crystal; case; theory; spin multiplicity of the lowest-energy spin state
gaseous Cu(hfac)2(NHMe2); hfac: hexafluoroacetylacetonato; ωB97M-V//PBE0-D3(BJ); 2